Calculated properties

[ωB97M-V//r2SCAN+rVV10] otherwise unpassivated GaAs(110) surface, reaction H* + H* → H2(g) (recombinative desorption) at two bonded surface atoms (Ga-H and P-H), 1.35 nm² cell (remark: r2SCAN+rVV10 missed its lab check on barriers; a higher saddle may lie on the way): activation energy Ea = 1.96 eV, reverse activation barrier measured from the adsorbed final state = 1.52 eV
[rev-vdW-DF2] the reaction Ta(CH3O)3(NH2)* → Ta(CH3O)2(NH2)* + CH3O* on N-terminated ε-TaN(10-11) (remark: this method missed its lab check): reaction barrier measured from the adsorbed reactant = 0.75 eV
[LAK on r2SCAN geometries] a-In–Ga–Zn–O with cation ratio In:Ga:Zn = 3:2:1, In atom (bonded to 5 O at 2.07 to 2.30 Å), defect-free, quenched sample 6 (remark: such values missed their lab check, which had only other elements; a learned potential made the glass): C_Q (e²qQ/h) of ¹¹⁵In = 226 MHz
[RPBE ΔSCF on r2SCAN+rVV10 geometries] uncovered (100) face of copper, C atom (bonded to H and 2 C, and to Cu of the surface; one of 3 alike) of intact adsorbed Ru(EtCp)2, coverage 0.99 per nm² (remark: not checked against measurements; partly dissociated, with a bond stretched by over 18%): core-level C 1s binding-energy shift (relative to C bonded to H, 2 C and Ru in gaseous Ru(EtCp)2, a mean over 3 such atoms, after adding the adsorbate-free surface's work function) = -1.09 eV
[r2SCAN+rVV10] SiC (4H polytype, (11-20) face, H-covered), reaction SiH4(g) + H* → SiH3* + H2(g) (exchange with a surface group; the molecule's Si atom gives one of its own H atoms to the leaving group, and takes the surface's) at a surface Si atom, 1.07 nm² cell (remark: its k-points omit Γ, so the gap may be too wide): slab HOMO energy vs. vacuum before reaction = -5.60 eV, pre-reaction slab LUMO (vs. vacuum) = -1.64 eV, top of the slab's occupied states referenced to vacuum after the step once any gaseous product has left = -5.72 eV, post-reaction slab LUMO (vs. vacuum, any volatile product removed) = -1.80 eV
[HSE06] H_i in a-In-Si-O (In:Si = 14:1), 152-atom sample no. 5 (remark: a learned potential made the glass; the activation energy is too high, to judge by measurements on In-Ga-Zn oxides): long-range diffusion barrier relative to the most stable site, q = +1 = 1.36 eV
[LAK ΔSCF on r2SCAN geometries] a-In-Zn-O (cation ratio In:Zn = 1:1), In atom (with a share of the trapped electrons; neighbours O at 2.14, 2.14, 2.22 and 2.52 Å; nearest metal Zn at 2.61 Å; 2.33 Å from the defect) at an O vacancy holding one H (charge -1; as H on metal; the missing O was bonded to 3 In; nearest metals In at 2.1 Å, In at 2.2 Å, In at 2.3 Å, Zn at 3.1 Å and Zn at 3.2 Å) (remark: not checked against measurements; a learned potential made the glass; it may ionize in a larger cell; metals trap two of the electrons, and in HSE06 such forms are almost never as stable as charge +1; without the cell's charged background, about 0.2 eV higher per unit of positive charge): In 3d XPS binding energy shift vs. the mean over In atoms in the defect-free film = -0.52 eV
[rev-vdW-DF2] bilayer of GaSe-type GaInSe2 (Se-Ga-In-Se from the bottom) on GaSe-type GaInSe2 (Se-In-Ga-Se from the bottom) in AbbA AbbA stacking, sites lettered from the bottom, anions in capitals (remark: not checked against measurements; sensitive to the choice of valence shells): energy difference ΔE from the AbbA BccB stacking order = 81.04 meV per unit cell, spacing of the atomic planes bounding the van der Waals gap = 3.865 Å
[G0W0@ωB97X-D3(BJ)//ωB97X-D3(BJ)] gaseous PCl2(hmds), name: (bis(trimethylsilyl)amino)dichlorophosphine: negative of the energy of occupied level 1 relative to vacuum, counted from the highest, degenerate levels grouped = 9.3 eV, negative of the energy of occupied level 2 relative to vacuum, counted from the highest, degenerate levels grouped = 9.8 eV, negative of the energy of occupied level 3 relative to vacuum, counted from the highest, degenerate levels grouped = 11.0 eV, negative of the energy of occupied level 4 relative to vacuum, counted from the highest, degenerate levels grouped = 11.1 eV, negative of the energy of occupied level 5 relative to vacuum, counted from the highest, degenerate levels grouped = 11.2 eV, negative of the energy of occupied level 6 relative to vacuum, counted from the highest, degenerate levels grouped = 11.6 eV
[BEEF-vdW on rev-vdW-DF2 geometries] bare tetragonal SrTiO3(001), TiO2-ended, ordered monolayer of the phosphonic acid C4H11O3P (R-PO(OH)2 → RPO3H* + H*, R = butyl, H* on a surface anion), 3.3 molecules per nm², 1 per cell (remark: not checked against measurements): ΔE_rxn per molecule (vs uncoated surface + gas, negative if favourable) = -2.90 eV
[r2SCAN] amorphous In-Ga-Zn oxide (In:Ga:Zn = 3:1:1), O atom (bonded to 1 In and 2 Ga; 3.45 Å from the defect) at an O vacancy (charge +2; the missing O was bonded to 2 In, 1 Ga and 1 Zn; nearest metals Zn at 2.3 Å, In at 2.5 Å, In at 2.7 Å, Ga at 2.9 Å and In at 3.1 Å) (remark: such values missed their lab check; a learned potential made the glass): oxygen-17 quadrupolar coupling C_Q = 5.54 MHz, ηQ = 0.78
[G0W0@ωB97X-D3(BJ)//ωB97X-D3(BJ)] gaseous Si(vinyl)2, name: divinylsilicon (remark: not checked against measurements): negative of the energy of occupied level 12 relative to vacuum, counted from the highest, degenerate levels grouped = 24.4 eV
[HSE06 on r2SCAN geometries] Ge:V (Fd-3m, 3.12 at.% substitutional, N_V = 1.4×10²¹ cm⁻³), periodic array of neutral dopants, at the undoped r2SCAN lattice, no spin-orbit coupling, conduction band edge taken at L (remark: not checked against measurements): doping-induced conduction band edge shift ΔEc for the lowest split level (majority spin) = 0.022 eV, spectral weight of the lowest majority-spin level of the split conduction band minimum = 63 %, doping-induced shift of the second-lowest majority-spin CBM sublevel = 0.543 eV, share of spectral weight in the second-lowest sublevel of the split CBM, majority spin = 12 %
[harmonic transition-state theory on RPBE//rev-vdW-DF2] the reaction (CH3)3CNH2* → (CH3)3CNH* + H* on Mo(110) precovered with 10.7 O per nm², 1.12 nm² cell (remark: the layer has a lower arrangement that the search missed; the barrier may be too high, as the path starts above the reactants' lowest state; the layer rearranges into a higher form than its reference, and a lower one may exist; may be too fast, as any rise to the separated fragments isn't counted): log₁₀ of the forward rate constant kf (s⁻¹) at 200 °C = -2.5, log₁₀ of the forward rate constant kf (s⁻¹) at 300 °C = 0.2, log₁₀ of the forward rate constant kf (s⁻¹) at 400 °C = 2.1
[optB88-vdW//rev-vdW-DF2] CH3CCHC on Al-terminated Ni2Al3(10-11) (remark: the same calculation in rev-vdW-DF2 missed its lab check): formation energy relative to CH4(g) and H2(g) = 3.45 eV
[HSE06] cubic Y2O3, hydrogen in an interstitial position complexed with a germanium atom occupying an yttrium lattice site (H_i–Ge_Y), charge -1, spin 1/2, on the Y site with 6 O at a mean 2.28 Å, about C1 symmetry, nucleus: O with 1 Ge at 1.93 Å and 3 Y at 2.24 to 2.41 Å, 1.93 Å from the atom with the most spin (remark: this charge is never the stable one): principal component of A(¹⁷O) with the smallest absolute value = 4.27 MHz, intermediate-magnitude principal value of the ¹⁷O hyperfine tensor = 4.97 MHz, ¹⁷O A-tensor eigenvalue of largest magnitude = -19.1 MHz, core-polarisation term of the isotropic ¹⁷O HFCC = 5.88 MHz
[r2SCAN] wurtzite GaN (space group P6_3mc), fluorine in an interstitial position complexed with a silicon atom occupying a gallium lattice site (F_i–Si_Ga), charge 0, Cs symmetry, local vibrational mode: the 7th highest of 10 found about its light atoms, shared by the defect's F and Si, in a phonon gap (remark: further local modes may be missing): squared amplitude of the normalised mass-weighted eigenvector on one N atom at a distance of 2.45 Å from the defect F = 0.02, angle of the mode eigenvector to the crystallographic c axis at the defect's fluorine atom = 62 °
[r2SCAN molecular dynamics] clean (-111) surface of monoclinic HfO2, one impact of a neutral 25 eV Br atom, incident along the normal, aimed at a point 0.1 Å from the highest Hf atom, on a line that passes 1.69 Å from O at the top and 0.10 Å from Hf 0.9 Å below the top, slab at 0 K, depths below the host's highest atom, negative above it (remark: the total energy wasn't well conserved; one trajectory, not a mean): increase in potential energy at t = 551.4 fs = 7.43 eV
[ωB97X-D3(BJ)] transition structure for gas-phase silyl-group transfer between IrCl3 and SiHCl3 to form Ir(SiCl3)Cl2 and HCl, triplet path: length of the developing hydrogen–chlorine bond = 1.70 Å, Mayer bond order of the forming H-Cl bond = 0.35
[r2SCAN with semicore states] amorphous In-Zn oxide (In:Zn = 5:1), O atom (bonded to 3 In and 1 Zn at 2.04 to 2.28 Å), defect-free, quenched sample 6 (remark: such values missed their lab check; a learned potential made the glass): oxygen-17 quadrupolar coupling C_Q = -3.07 MHz
[HSE06 on r2SCAN geometries] a-In-Zn-O (cation ratio In:Zn = 1:5), O atom (bonded to 1 In and 3 Zn; 3.80 Å from the defect) at interstitial H (charge +1; as a hydroxyl; nearest metals Zn at 2.3 Å, Zn at 2.4 Å, Zn at 2.8 Å, Zn at 2.8 Å and Zn at 2.8 Å) (remark: such values missed their lab check; a learned potential made the glass): oxygen-17 quadrupolar coupling C_Q = -4.67 MHz
[r2SCAN-D4/SMD//B3LYP-D4] aqueous cleavage of the Ge-Si bond of Ge(OH)2-Si on an edge of a ten-atom cage cut from silicon and capped with H, as on a (100) face, with Si elsewhere (a cluster model of SiGe) by HF, 3 further explicit waters, etchant at 1 mol/L, associative path (remark: this method missed its lab check; the change with temperature is unreliable; ωB97M-V's barriers for Ge and SiGe are far above those from measured etch rates): log₁₀(k_TST/s⁻¹) per bond (80 °C, [etchant] = 1 M) = -6.6
[PBEsol on HSE06 geometries] β-Si3N4, magnesium atom occupying a silicon lattice site complexed with a carbon atom occupying a nitrogen lattice site (MgSi–CN), charge 0, spin 1/2, on the N site with 3 Si at a mean 1.73 Å, about C1 symmetry, nucleus: Si with 4 N at 1.63 to 1.99 Å, 2.9 Å from the atom with the most spin: N↑ − N↓ in the atom's Voronoi cell = 0.022 electrons
[rev-vdW-DF2] I adatom on Rh(111) precovered with 11.9 F atoms per nm², 1.01 nm² cell: net charge of the adsorbed species by Bader analysis = 0.39 e, adsorption-induced work function change = -0.58 eV, upper end of the adsorbate's harmonic vibrational spectrum = 145 cm-1